* Co2IrNi3Ga2 [P-4m2], +1.5% biaxial strain in the (001) plane: PBEsol+SOC net magnetization 0.53 μ_B/atom